According to ωB97M-V//ωB97X-D3(BJ), the gas-phase dissociation ZnEt(NCO)⁺ → ZnEt⁺ + NCO (remark: not checked against measurements) has a D(0 K) of 1.88 eV.

According to ωB97M-V//ωB97X-D3(BJ), the gas-phase dissociation MnMe(CO)3⁻ → Mn(CO)3⁻ + CH3 (remark: not checked against measurements; the double hybrid and the other functionals disagree; a ground state's spin is unsure; spin-contaminated) has a D(0 K) of 2.55 eV.

At the ωB97M-V//ωB97X-D3(BJ) level, AsOI2⁻(g) → AsOI(g) + I⁻(g) (remark: not checked against measurements) shows a D(0 K) of 1.53 eV.

According to ωB97M-V//ωB97X-D3(BJ), anion dissociation (PtBr3⁻ → PtBr2⁻ + Br, gas phase) (remark: not checked against measurements) has a D(0 K) of 1.94 eV.

According to ωB97M-V//ωB97X-D3(BJ), the gas-phase dissociation COF2⁻ → FCO⁻ (much stretched) + F (remark: not checked against measurements) has a D(0 K) of 2.87 eV.

According to ωB97M-V//ωB97X-D3(BJ), the unimolecular decomposition of GaCl⁻ to Ga and Cl⁻ in vacuum (remark: not checked against measurements) has a D(0 K) of 1.32 eV.

According to ωB97M-V//ωB97X-D3(BJ), the gas-phase dissociation SiF3(OtBu)⁻ (in loosely held pieces) → SiF3 + OtBu⁻ (remark: not checked against measurements) has a D(0 K) of 3.92 eV.

According to ωB97M-V//ωB97X-D3(BJ), the gas-phase dissociation TaCl4(dmp)⁺ → TaCl3(dmp) + Cl⁺ (dmp: 3-dimethylaminopropyl) (remark: not checked against measurements; the ion is at best metastable) has a D(0 K) of 8.45 eV.

At the ωB97M-V//ωB97X-D3(BJ) level, the gas-phase dissociation InCpMe2⁺ → InCpMe⁺ + CH3 (remark: not checked against measurements) shows a D(0 K) of 0.90 eV.

At the ωB97M-V//ωB97X-D3(BJ) level, the dissociation of Pd(CO)⁺ into Pd⁺ and CO in the gas phase (remark: not checked against measurements) shows a D(0 K) of 1.46 eV.

According to ωB97M-V//ωB97X-D3(BJ), anion dissociation (PtCl2⁻ → PtCl⁻ + Cl, gas phase) (remark: not checked against measurements) has a D(0 K) of 4.93 eV.

At the ωB97M-V//ωB97X-D3(BJ) level, the gas-phase dissociation HfBr(NMe2)2⁻ → Hf(NMe2)2⁻ + Br (remark: not checked against measurements) shows a D(0 K) of 4.98 eV.